DFT results

ωB97M-V//ωB97X-D3(BJ) gives gaseous CrBr (name: chromium monobromide) a weight of Cr-centered 3d orbitals in the vertical-ionization hole orbital of 55 %, a weight of Cr-centered 4s orbitals in the vertical-ionization hole orbital of 35 %, a weight of Br-centered 4p orbitals in the vertical-ionization hole orbital of 7 % and a r.m.s. radius of the orbital that loses an electron on vertical ionisation of 1.4 Å.
ωB97M-V//ωB97X-D3(BJ) gives gaseous CrMe2 (name: dimethylchromium) (remark: spin-contaminated) a weight of Cr-centered 3d orbitals in the vertical-ionization hole orbital of 55 %, a weight of Cr-centered 4s orbitals in the vertical-ionization hole orbital of 25 %, a weight of C-centered 2p orbitals in the vertical-ionization hole orbital of 16 % and a r.m.s. radius of the orbital that loses an electron on vertical ionisation of 1.4 Å.
ωB97M-V//ωB97X-D3(BJ) predicts that gaseous Cr(CO)6 (name: hexacarbonylchromium) has a weight of Cr-centered 3d orbitals in the vertical-ionization hole orbital of 68 %, a weight of O-centered 2p orbitals in the vertical-ionization hole orbital of 19 %, a weight of C-centered 2p orbitals in the vertical-ionization hole orbital of 11 % and a r.m.s. radius of the orbital that loses an electron on vertical ionisation of 1.7 Å.
ωB97M-V//ωB97X-D3(BJ) gives gaseous CrOCl3 (name: trichlorooxochromium) a weight of Cr-centered 3d orbitals in the vertical-ionization hole orbital of 55 %, a weight of Cl-centered 3p orbitals in the vertical-ionization hole orbital of 38 % and a r.m.s. radius of the orbital that loses an electron on vertical ionisation of 1.5 Å.
ωB97M-V//ωB97X-D3(BJ) predicts that gaseous CrO2Br (name: bromodioxochromium) (remark: spin-contaminated) has a weight of Cr-centered 3d orbitals in the vertical-ionization hole orbital of 64 %, a weight of O-centered 2p orbitals in the vertical-ionization hole orbital of 22 %, a weight of Cr-centered 4s orbitals in the vertical-ionization hole orbital of 6 %, a weight of Br-centered 4p orbitals in the vertical-ionization hole orbital of 5 %, a proportion of the orbital losing an electron on vertical ionization that is not described by the free atoms' occupied shells of 4 % and a r.m.s. radius of the orbital that loses an electron on vertical ionisation of 1.2 Å.